DFT results

| Compound | Space group | Functional | Result |
|---|---|---|---|
| AlRuBi2O6 | P4/mmm, #123 | GGA-PBEsol | spin polarisation of the electronic states near the Fermi level -4.20 %; largest on-site spin moment 0.543 μ_B |
| ZrTiCo4Si4 | C2/m, #12 | GGA-PBEsol | density of states N(E) averaged over approximately E_F ± 0.2 eV 0.539 states/eV per atom |